DFT results

r2SCAN gives Sc8As4Se3 in C2/m (remark: metallic, and in good metals electrons carry most of the heat) a B/G ratio of 1.52, a compressional wave velocity of 5.74 km/s, a transverse wave speed cT of 3.40 km/s, a mean sound speed of 3.76 km/s, a Debye temp. of 404 K and a glass limit of κ_lat of 0.91 W/m-K.

r2SCAN gives MgTa2O6 in P321 a B/G ratio of 1.82, a compressional wave velocity of 6.67 km/s, a transverse wave speed cT of 3.76 km/s, a mean sound speed of 4.18 km/s, a Debye temp. of 560 K and a glass limit of κ_lat of 1.6 W/m-K.